DFT results

HSE06 gives a neutral Si vacancy (site 2 of 13) in Ge2Si13C (Cm) (32-atom cell) a density of states within about 0.4 eV of the Fermi level of 0.095 states/eV per atom.

HSE06 predicts that Ca2ZnNSb (P4/mmm) has a density of states within about 0.4 eV of the Fermi level of 0.070 states/eV per atom.

r2SCAN+rVV10 predicts that a tantalum-for-indium substitution (Ta_In) in Bi2Te3-type indium(III) telluride (substituted fraction x = 1/14) has a density of states within about 0.4 eV of the Fermi level of 0.220 states/eV per atom.

r2SCAN predicts that awaruite (Ni3Fe) has a density of states within about 0.4 eV of the Fermi level of 0.607 states/eV per atom, a spin polarisation near the Fermi level of -56.97 % and a largest spin moment on one atom of 3.209 μB. In the lab, Ni3Fe (Pm-3m) shows an ordered moment of 2.99 μB (Cu3Au type, for Fe, ordered state).

r2SCAN+rVV10 predicts that V2MoAl (#131) has a density of states within about 0.4 eV of the Fermi level of 1.126 states/eV per atom.

rev-vdW-DF2 predicts that ordered Hf0.75Ti0.25Se2 (#166) has a density of states within about 0.4 eV of the Fermi level of 0.196 states/eV per atom.

PBEsol gives a tungsten-for-molybdenum substitution (W_Mo) (next to 4 Nb and 4 Ta) in ordered Ta0.25Nb0.75Mo (#47) (substituted fraction x = 1/16) a density of states within about 0.4 eV of the Fermi level of 0.689 states/eV per atom.

N12 gives a zirconium-for-yttrium substitution (Zr_Y) in YPdGe2 (#11) (substituted fraction x = 1/8) a density of states within about 0.4 eV of the Fermi level of 0.384 states/eV per atom.